{"formula": "hydrogen-passivated silicon (110) surface outside the reaction site", "case": "reaction Ge2H6(g) → GeH3* + GeH3* (dissociative adsorption) at two bonded surface atoms (bare Si and bare Si), surface supercell of 1.25 nm²", "xc": "HSE06-D3(BJ)//r2SCAN+rVV10 with a CCSD(T) cluster correction", "remark": "not checked against measurements", "adsorption energy before reaction (negative if bound) [eV]": -0.51}
{"formula": "low-cristobalite SiO2(101) carrying 4.9 single silanol (≡Si–OH) sites per nm²", "case": "etch step (*O)3SiH + HF(g) → (*O)3SiF + H2(g) (HF replacing H), in-plane cell area of 1.63 nm²", "xc": "r2SCAN+rVV10", "remark": "not checked against measurements", "adsorption energy before reaction (negative if bound) [eV]": -0.69, "reaction energy (from the separated reactants to the separated products) [eV]": -1.46, "reaction energy (from the separated reactants to the adsorbed products, before desorption) [eV]": -1.53, "desorption energy of the gaseous product [eV]": 0.07}
{"formula": "Si(001)-2×1 with H background coverage around the reaction site and one Ge surface atom at the nearest like site not bonded to that site", "case": "reaction Si2H6(g) → SiH3* + SiH3* (dissociative adsorption) at the two atoms of one dimer (bare Si and bare Si), surface supercell of 2.36 nm²", "xc": "HSE06-D3(BJ)//r2SCAN+rVV10 with a ωB97M-V cluster correction", "remark": "not checked against measurements", "adsorption energy before reaction (negative if bound) [eV]": -0.52, "reaction energy (from the separated reactants to the product) [eV]": -2.79}
{"formula": "Ge(100)-2×1 with the dangling bond of every dimer atom saturated by one H", "case": "etch step (*Ge)2(*GeH)GeH + MeOH(g) → (*Ge)2(*GeH)Ge(OCH3) + H2(g) (MeOH replacing H), in-plane cell area of 1.28 nm²", "xc": "HSE06-D3(BJ)//r2SCAN+rVV10 with a ωB97M-V cluster correction", "remark": "not checked against measurements", "adsorption energy before reaction (negative if bound) [eV]": -0.30, "reaction energy (from the separated reactants to the separated products) [eV]": -0.11, "reaction energy (from the separated reactants to the adsorbed products, before desorption) [eV]": -0.19, "desorption energy of the gaseous product [eV]": 0.08}
{"formula": "(100)-oriented NiO with a clean surface", "case": "ligand transfer O* + Hhfac → O-H* + hfac*, which hands hfac to a top Ni atom (originally bonded to 5 O), cell area 1.38 nm²", "xc": "r2SCAN+rVV10", "remark": "not checked against measurements", "adsorption energy before reaction (negative if bound) [eV]": -1.19, "reaction energy (from the separated reactants to the product) [eV]": -2.08}
{"formula": "β-Si3N4(0001) with 6.0 Cl and 6.0 NH per nm²", "case": "etch step (*N)2(*NH)SiCl + HF(g) → (*N)2(*NH)SiF + HCl(g) (HF replacing Cl), 1.50 nm² cell", "xc": "HSE06-D3(BJ)//r2SCAN+rVV10 with a CCSD(T) cluster correction", "remark": "not checked against measurements", "adsorption energy before reaction (negative if bound) [eV]": -0.13, "reaction energy (from the separated reactants to the separated products) [eV]": -0.56, "reaction energy (from the separated reactants to the adsorbed products, before desorption) [eV]": -0.79, "desorption energy of the gaseous product [eV]": 0.22}